Formula; Space group; Theory; Result; measured
half-Heusler HfRhAs; F-43m, No. 216; GGA-PBE; "volumetric mass density 10.50 g cm⁻³; energy relative to the most stable decomposition products 24 meV atom⁻¹; cohesive energy E_c 5.97 eV atom⁻¹"; -
CoS (cobalt monosulfide); P42/mnm, No. 136; r²SCAN; "volumetric mass density 4.08 g cm⁻³; cohesive energy E_c 4.29 eV atom⁻¹"; CoS (P63/mmc): density 5.95 g/cm³, cohesive energy 805 kJ/mol (heats of formation)
CuMnF6; P-1, No. 2; GGA-PBE; "volumetric mass density 3.85 g cm⁻³; energy relative to the most stable decomposition products -42 meV atom⁻¹; cohesive energy E_c 3.82 eV atom⁻¹"; -
LuCo2B2; I4/mmm, No. 139; r²SCAN; "volumetric mass density 9.47 g cm⁻³; energy relative to the most stable decomposition products -33 meV atom⁻¹; cohesive energy E_c 5.77 eV atom⁻¹; electronic density of states at the Fermi level N(E_F) 0.31 per eV per atom"; -